DFT results

ordered In2S1.5Se1.5(100) in No. 5, film 14.7 angstroms in thickness
functional: hybrid DFT (HSE06)
IP: 6.38 eV

CuTa2O6 in P-1, (001) surface, 11.9 Å film
functional: DFT (PBEsol)
remark: not the ground state
IP: 4.88 eV

BeZnTe2(010) in No. 8, film 6.2 angstroms in thickness
functional: DFT (r2SCAN)
IP: 5.58 eV

Sr2Zn3O5(010) in No. 71, film 4.2 angstroms in thickness
functional: DFT (PBEsol)
IP: 4.93 eV